Relaxed structures from a DFT study of Fe on Si's site at the Si core of the 90° Shockley partial in SiC (F-43m)

They can include metastable forms and reference structures, such as a clean host or a free molecule. Learned potentials proposed many of the starting structures, and made any amorphous part.

The defect in the dipole's cell (C288FeSi287, net moment 4 μB), relaxed in r2SCAN:
576
Lattice="15.0888 -15.1411 0.0158 16.9147 15.1411 -0.0209 0 0 12.3218" pbc="T T T"
C 15.714 -12.928 0.013
Si 17.462 -12.285 0.016
C 12.055 -10.417 0.011
C 17.397 -10.398 0.01
Si 13.837 -9.78 0.011
C 8.443 -7.883 0.018
C 13.824 -7.887 0.006
Si 15.608 -7.255 0.005
C 20.927 -5.378 0.004
Si 22.7 -4.784 0.02
Si 6.611 -4.69 0.013
C 22.753 -2.898 0.021
C 27.847 -2.916 0.006
C 6.549 -2.789 0.011
Si 2.883 -2.195 0.015
C 2.629 -0.308 0.037
Si 0.819 0.321 0.007
Si 6.097 0.382 0.038
C 27.269 2.157 0.006
Si 29.045 2.828 -0.005
C 18.149 4.733 -0.002
C 23.547 4.682 0.028
C 12.857 4.762 -0.002
Si 25.351 5.33 0.005
Si 14.622 5.375 -0.003
Si 19.947 5.355 0.003
C 9.34 7.246 -0.005
C 14.634 7.254 0.003
C 19.967 7.255 0.002
Si 11.104 7.854 0.016
Si 16.399 7.887 -0.002
Si 21.758 7.89 0.007
C 11.082 9.717 0.045
C 16.365 9.775 -0.005
C 21.738 9.795 -0.002
Si 12.828 10.356 0.004
Si 18.131 10.409 -0.007
C 18.037 12.299 -0.013
Si 14.473 12.907 -0.017
Fe 10.869 0.481 0.077
Si 23.542 2.756 0.064
Si 24.523 -2.322 0.169
C 25.057 -0.499 0.605
C 26.592 -0.493 1.316
Si 8.804 0.547 1.294
C 13.055 -12.937 1.548
C 14.74 -10.408 1.55
C 20.032 -10.364 1.534
Si 16.507 -9.772 1.549
C 11.13 -7.89 1.548
C 16.492 -7.886 1.545
C 21.776 -7.877 1.538
Si 12.931 -7.257 1.547
Si 23.546 -7.29 1.548
Si 18.261 -7.25 1.543
C 12.966 -5.358 1.545
C 18.292 -5.369 1.54
Si 20.066 -4.752 1.543
Si 9.368 -4.672 1.516
Si 14.771 -4.732 1.543
C 20.149 -2.868 1.536
C 14.875 -2.839 1.541
C 9.408 -2.748 1.465
Si 11.316 -2.173 1.519
Si 16.691 -2.206 1.534
C 22.17 -0.381 1.486
C 16.927 -0.319 1.519
Si 13.446 0.333 1.528
Si 18.753 0.311 1.493
Si 30.177 0.311 1.512
C 3.265 2.23 1.538
C 13.622 2.22 1.529
C 18.954 2.199 1.524
C 8.429 2.342 1.497
Si 15.409 2.847 1.531
Si 20.79 2.804 1.53
Si 4.984 2.91 1.526
Si 10.193 2.943 1.529
C 15.487 4.735 1.537
C 20.843 4.709 1.541
C 26.243 4.665 1.54
C 10.211 4.799 1.543
Si 6.697 5.408 1.511
Si 11.982 5.38 1.541
Si 17.269 5.367 1.537
C 17.289 7.259 1.539
C 22.666 7.251 1.55
Si 13.746 7.872 1.544
Si 19.071 7.891 1.54
C 13.715 9.75 1.547
C 19.044 9.788 1.536
Si 15.464 10.395 1.536
Si 20.826 10.432 1.537
C 15.374 12.281 1.524
Si 17.113 12.93 1.525
C 16.893 14.821 1.521
Si 14.817 -12.297 1.552
Si 11.132 -9.806 1.553
Si 7.544 -7.234 1.56
C 23.542 -5.442 1.556
C 7.55 -5.301 1.551
Si 25.292 -4.836 1.623
C 3.835 -2.81 1.558
Si 21.923 -2.271 1.55
Si 26.966 -2.329 1.554
Si 5.623 -2.143 1.573
C 5.364 -0.252 1.619
C 11.675 -0.338 1.618
Si 3.493 0.346 1.567
Si 26.269 2.726 1.552
Si 22.651 5.327 1.567
C 11.987 7.244 1.554
C 25.264 -2.993 1.713
C 24.382 2.107 1.655
Si 23.919 0.233 1.867
Si 8.596 -2.116 3.038
C 9.08 -0.284 2.958
C 29.282 -0.337 3.012
Si 21.337 0.269 3.015
Si 27.404 0.264 2.963
Si 7.565 2.966 3.041
C 15.718 -12.928 3.091
Si 17.466 -12.286 3.097
C 12.051 -10.425 3.09
C 17.396 -10.403 3.089
Si 13.835 -9.785 3.088
Si 19.149 -9.758 3.084
C 8.441 -7.887 3.097
C 13.824 -7.891 3.086
C 19.132 -7.887 3.083
Si 15.608 -7.258 3.084
Si 20.894 -7.27 3.08
Si 10.237 -7.237 3.086
C 15.646 -5.369 3.081
C 20.903 -5.413 3.082
C 10.257 -5.312 3.075
Si 22.669 -4.843 3.089
Si 12.082 -4.714 3.087
Si 17.431 -4.736 3.079
Si 6.653 -4.642 3.098
C 22.676 -3.017 3.086
C 27.85 -2.902 3.101
C 12.159 -2.821 3.092
C 17.533 -2.848 3.074
C 6.648 -2.673 3.099
Si 2.873 -2.198 3.092
Si 14.011 -2.198 3.08
Si 19.323 -2.223 3.072
C 2.633 -0.306 3.09
C 14.257 -0.31 3.087
C 19.542 -0.335 3.05
Si 0.828 0.322 3.073
Si 10.85 0.347 3.109
Si 16.082 0.322 3.069
C 11.005 2.238 3.066
C 16.272 2.21 3.069
C 21.654 2.157 3.093
C 27.244 2.163 3.065
C 5.816 2.357 3.081
Si 18.077 2.839 3.067
Si 29.034 2.817 3.062
Si 12.779 2.854 3.073
C 12.841 4.735 3.08
C 18.154 4.734 3.075
C 23.544 4.68 3.128
C 7.574 4.814 3.051
Si 25.351 5.325 3.087
Si 9.339 5.407 3.076
Si 14.614 5.362 3.078
Si 19.952 5.357 3.08
C 14.627 7.244 3.082
C 9.336 7.259 3.082
C 19.975 7.263 3.079
Si 11.106 7.849 3.1
Si 16.395 7.882 3.079
Si 21.77 7.903 3.086
C 11.091 9.701 3.127
C 16.361 9.77 3.076
C 21.763 9.828 3.078
Si 12.828 10.359 3.093
Si 18.126 10.406 3.074
C 18.031 12.296 3.066
Si 14.468 12.916 3.056
Si 6.012 0.51 3.233
Si 23.53 2.757 3.184
Si 24.357 -2.346 3.265
C 23.844 -0.512 3.73
Si 8.093 0.519 4.29
C 22.303 -0.5 4.401
C 26.736 -0.38 4.548
C 13.04 -12.94 4.624
Si 14.81 -12.303 4.63
C 14.736 -10.413 4.63
C 20.027 -10.36 4.636
Si 11.15 -9.785 4.631
Si 16.504 -9.776 4.629
C 11.141 -7.878 4.625
C 16.489 -7.889 4.625
C 21.775 -7.873 4.622
Si 12.937 -7.254 4.625
Si 18.258 -7.254 4.622
Si 23.545 -7.278 4.637
Si 7.543 -7.236 4.638
C 12.974 -5.361 4.62
C 18.287 -5.376 4.621
C 23.543 -5.424 4.643
C 7.55 -5.305 4.636
Si 20.06 -4.764 4.62
Si 9.366 -4.67 4.627
Si 14.775 -4.732 4.619
C 20.135 -2.891 4.616
C 3.809 -2.833 4.627
C 14.882 -2.842 4.614
C 9.402 -2.742 4.628
Si 21.905 -2.327 4.608
Si 26.961 -2.272 4.631
Si 11.296 -2.159 4.648
Si 16.694 -2.206 4.613
Si 5.577 -2.148 4.636
C 16.926 -0.319 4.606
Si 13.425 0.337 4.64
Si 18.733 0.315 4.594
Si 30.157 0.308 4.572
C 3.252 2.228 4.629
C 13.63 2.22 4.614
C 18.942 2.205 4.611
C 8.433 2.329 4.564
Si 15.416 2.845 4.611
Si 20.77 2.819 4.617
Si 26.339 2.806 4.638
Si 4.973 2.914 4.631
Si 10.191 2.908 4.602
C 15.489 4.734 4.617
C 20.836 4.719 4.625
C 26.279 4.709 4.622
C 10.211 4.773 4.609
Si 22.645 5.339 4.648
Si 6.694 5.409 4.6
Si 11.981 5.372 4.623
Si 17.271 5.364 4.616
C 11.986 7.238 4.636
C 17.288 7.255 4.618
C 22.663 7.257 4.631
Si 13.747 7.868 4.625
Si 19.068 7.885 4.619
C 13.717 9.742 4.626
C 19.038 9.779 4.614
Si 15.464 10.396 4.615
Si 20.816 10.42 4.616
C 15.373 12.286 4.602
Si 17.114 12.931 4.604
C 16.895 14.823 4.587
Si 25.301 -4.824 4.682
C 25.279 -2.972 4.738
C 5.163 -0.284 4.694
C 11.57 -0.271 4.699
Si 3.42 0.335 4.654
C 24.557 2.141 4.74
Si 24.989 0.259 4.953
C 7.819 -0.285 5.983
Si 21.51 0.261 6.044
Si 19.334 -2.22 6.148
Si 8.322 -2.141 6.103
C 14.295 -0.316 6.15
C 19.629 -0.337 6.095
C 29.365 -0.34 6.129
Si 16.09 0.322 6.143
Si 27.569 0.263 6.082
C 21.686 2.158 6.134
Si 7.584 2.942 6.113
C 7.575 4.796 6.132
Si 9.341 5.393 6.147
C 18.033 12.298 6.148
Si 14.474 12.907 6.144
C 15.709 -12.928 6.175
Si 17.457 -12.285 6.178
C 12.055 -10.418 6.173
C 17.394 -10.398 6.172
Si 13.838 -9.783 6.172
Si 19.145 -9.74 6.167
C 8.443 -7.884 6.179
C 13.826 -7.89 6.167
C 19.136 -7.867 6.164
Si 15.609 -7.256 6.166
Si 10.242 -7.245 6.166
Si 20.904 -7.249 6.162
C 15.646 -5.366 6.162
C 20.926 -5.377 6.165
C 10.274 -5.333 6.153
Si 22.699 -4.782 6.18
Si 6.602 -4.697 6.175
Si 12.094 -4.722 6.159
Si 17.432 -4.734 6.16
C 22.752 -2.897 6.182
C 27.848 -2.916 6.167
C 6.526 -2.806 6.172
C 12.198 -2.831 6.153
C 17.537 -2.844 6.154
Si 2.877 -2.197 6.177
Si 14.034 -2.2 6.155
C 2.62 -0.309 6.202
Si 0.814 0.321 6.17
Si 6.048 0.361 6.193
C 16.274 2.211 6.152
C 27.269 2.157 6.167
C 5.872 2.257 6.152
C 11.068 2.349 6.151
Si 18.075 2.842 6.151
Si 23.542 2.756 6.225
Si 29.045 2.827 6.156
Si 12.821 2.899 6.156
C 18.151 4.733 6.158
C 23.547 4.682 6.189
C 12.865 4.766 6.162
Si 25.351 5.329 6.166
Si 14.627 5.378 6.16
Si 19.947 5.354 6.164
C 9.338 7.247 6.156
C 14.635 7.256 6.164
C 19.966 7.253 6.162
Si 11.103 7.854 6.178
Si 16.4 7.888 6.159
Si 21.755 7.886 6.168
C 11.082 9.717 6.206
C 16.364 9.775 6.156
C 21.732 9.788 6.159
Si 12.828 10.356 6.165
Si 18.129 10.408 6.154
Si 24.523 -2.322 6.329
Si 10.912 0.502 6.292
C 25.057 -0.498 6.766
Si 8.817 0.511 7.335
C 26.592 -0.493 7.477
C 9.414 -2.735 7.612
C 22.169 -0.379 7.647
C 8.447 2.324 7.632
C 13.055 -12.937 7.71
Si 14.816 -12.297 7.715
C 14.74 -10.409 7.712
C 20.029 -10.366 7.695
Si 11.132 -9.807 7.714
Si 16.506 -9.772 7.711
C 11.131 -7.891 7.708
C 16.492 -7.885 7.707
C 21.773 -7.876 7.698
Si 12.932 -7.26 7.707
Si 23.544 -7.287 7.708
Si 7.545 -7.233 7.721
Si 18.261 -7.249 7.705
C 12.97 -5.363 7.702
C 18.291 -5.367 7.702
C 23.541 -5.44 7.716
C 7.552 -5.299 7.71
Si 20.065 -4.75 7.704
Si 9.371 -4.664 7.671
Si 14.773 -4.732 7.702
C 20.148 -2.866 7.697
C 3.828 -2.814 7.72
C 14.881 -2.84 7.7
Si 21.923 -2.27 7.711
Si 26.966 -2.329 7.715
Si 11.345 -2.156 7.679
Si 16.696 -2.204 7.693
Si 5.614 -2.146 7.736
C 11.762 -0.304 7.72
C 16.94 -0.318 7.676
Si 3.486 0.343 7.734
Si 13.504 0.325 7.707
Si 18.76 0.311 7.653
Si 30.178 0.311 7.676
C 3.261 2.228 7.7
C 13.646 2.219 7.694
C 18.957 2.2 7.685
Si 26.269 2.726 7.713
Si 15.422 2.849 7.696
Si 20.791 2.805 7.692
Si 4.982 2.905 7.684
Si 10.2 2.951 7.682
C 15.493 4.737 7.699
C 20.844 4.71 7.702
C 26.243 4.665 7.701
C 10.217 4.8 7.695
Si 22.653 5.328 7.728
Si 6.693 5.409 7.67
Si 11.987 5.383 7.702
Si 17.273 5.368 7.699
C 11.988 7.246 7.714
C 17.29 7.26 7.7
C 22.667 7.252 7.711
Si 13.747 7.874 7.705
Si 19.071 7.891 7.701
C 13.715 9.751 7.708
C 19.043 9.787 7.697
Si 15.464 10.395 7.697
Si 20.823 10.43 7.698
C 15.374 12.281 7.686
Si 17.114 12.93 7.687
C 16.895 14.821 7.687
Si 25.292 -4.835 7.784
C 5.341 -0.258 7.79
C 24.382 2.108 7.816
C 25.264 -2.993 7.874
Si 23.918 0.233 8.028
C 9.106 -0.276 9.052
Si 27.404 0.265 9.125
Si 19.15 -9.759 9.245
C 13.824 -7.891 9.247
C 19.132 -7.887 9.244
Si 15.608 -7.257 9.246
Si 20.894 -7.27 9.241
Si 10.238 -7.234 9.245
C 15.646 -5.367 9.242
C 20.903 -5.413 9.244
C 10.26 -5.309 9.231
Si 12.086 -4.714 9.24
Si 17.43 -4.734 9.241
C 22.675 -3.016 9.247
C 12.173 -2.827 9.239
C 17.533 -2.846 9.237
Si 14.025 -2.193 9.241
Si 19.323 -2.222 9.235
Si 8.611 -2.103 9.185
C 19.543 -0.333 9.213
C 29.282 -0.336 9.174
Si 0.832 0.322 9.24
Si 10.89 0.337 9.228
Si 16.106 0.322 9.235
Si 21.337 0.27 9.177
C 11.012 2.237 9.209
C 16.281 2.212 9.234
C 27.244 2.163 9.226
C 5.825 2.35 9.235
Si 18.082 2.841 9.23
Si 29.034 2.817 9.223
Si 12.786 2.854 9.23
Si 7.575 2.959 9.176
C 12.844 4.736 9.239
C 18.157 4.736 9.236
C 7.576 4.811 9.202
Si 25.351 5.327 9.248
Si 9.339 5.411 9.227
Si 14.616 5.363 9.239
Si 19.954 5.358 9.242
C 14.629 7.245 9.243
C 9.336 7.262 9.238
C 19.977 7.265 9.24
Si 16.396 7.883 9.24
Si 21.772 7.905 9.246
C 16.362 9.771 9.237
C 21.766 9.829 9.238
Si 18.127 10.407 9.235
C 18.032 12.297 9.229
Si 14.468 12.917 9.218
C 15.719 -12.928 9.255
Si 17.468 -12.287 9.259
C 12.051 -10.424 9.251
C 17.397 -10.403 9.251
Si 13.835 -9.785 9.25
C 8.442 -7.886 9.258
Si 22.669 -4.842 9.25
Si 6.657 -4.639 9.256
C 27.85 -2.902 9.262
C 6.653 -2.671 9.256
Si 2.875 -2.198 9.255
C 2.641 -0.307 9.264
C 14.312 -0.31 9.253
C 21.655 2.158 9.255
Si 23.531 2.757 9.346
C 23.544 4.681 9.289
Si 11.106 7.851 9.259
C 11.091 9.703 9.288
Si 12.828 10.36 9.254
Si 24.356 -2.346 9.426
Si 6.036 0.502 9.386
C 23.843 -0.512 9.891
Si 8.149 0.528 10.411
C 22.303 -0.5 10.563
C 26.735 -0.38 10.709
Si 30.157 0.308 10.734
C 8.431 2.34 10.708
Si 10.186 2.913 10.739
C 16.895 14.823 10.75
C 13.041 -12.94 10.785
Si 14.811 -12.302 10.792
C 14.736 -10.412 10.792
C 20.032 -10.362 10.795
Si 11.15 -9.783 10.792
Si 16.504 -9.775 10.79
C 11.14 -7.876 10.785
C 16.489 -7.888 10.787
C 21.778 -7.876 10.782
Si 12.936 -7.252 10.786
Si 18.258 -7.254 10.783
Si 23.547 -7.279 10.796
Si 7.545 -7.233 10.799
C 12.972 -5.358 10.78
C 18.287 -5.375 10.782
C 23.544 -5.425 10.803
C 7.554 -5.301 10.795
Si 20.059 -4.765 10.782
Si 25.301 -4.824 10.842
Si 9.371 -4.665 10.783
Si 14.774 -4.73 10.782
C 20.134 -2.891 10.778
C 3.82 -2.828 10.789
C 14.882 -2.841 10.779
C 9.414 -2.738 10.779
Si 21.905 -2.327 10.77
Si 26.961 -2.272 10.792
Si 11.316 -2.152 10.793
Si 16.694 -2.204 10.777
Si 5.593 -2.147 10.796
C 11.639 -0.313 10.756
C 16.933 -0.318 10.778
Si 3.445 0.337 10.822
Si 13.428 0.327 10.785
Si 18.736 0.315 10.761
C 3.263 2.229 10.79
C 13.625 2.217 10.774
C 18.944 2.205 10.775
Si 15.412 2.845 10.772
Si 20.771 2.82 10.78
Si 26.339 2.806 10.799
Si 4.984 2.912 10.786
C 15.489 4.734 10.778
C 20.837 4.721 10.787
C 26.279 4.71 10.784
C 10.208 4.783 10.755
Si 22.646 5.341 10.81
Si 6.7 5.406 10.756
Si 11.978 5.373 10.779
Si 17.271 5.364 10.777
C 11.986 7.239 10.795
C 17.289 7.256 10.779
C 22.665 7.26 10.792
Si 13.747 7.868 10.785
Si 19.07 7.887 10.78
C 13.718 9.743 10.787
C 19.041 9.782 10.775
Si 15.464 10.396 10.776
Si 20.821 10.424 10.776
C 15.373 12.287 10.764
Si 17.115 12.931 10.765
C 25.279 -2.972 10.899
C 5.209 -0.28 10.869
C 24.557 2.142 10.902
Si 24.988 0.259 11.114
C 7.963 -0.26 12.163
Si 21.51 0.26 12.207
Si 27.569 0.263 12.243
Si 19.149 -9.741 12.326
C 19.137 -7.868 12.324
Si 20.906 -7.251 12.322
Si 10.242 -7.243 12.327
C 15.644 -5.365 12.324
C 10.272 -5.331 12.314
Si 12.091 -4.719 12.32
Si 17.431 -4.734 12.322
C 12.191 -2.831 12.317
C 17.536 -2.845 12.318
Si 14.025 -2.2 12.319
Si 19.334 -2.22 12.31
Si 8.359 -2.144 12.267
C 14.277 -0.316 12.317
C 19.63 -0.337 12.26
C 29.364 -0.34 12.289
Si 16.078 0.32 12.308
C 16.267 2.21 12.314
C 21.687 2.158 12.296
C 5.883 2.264 12.315
C 11.019 2.4 12.298
Si 18.071 2.842 12.312
Si 7.592 2.947 12.268
Si 12.796 2.89 12.308
C 7.58 4.797 12.293
Si 9.347 5.391 12.306
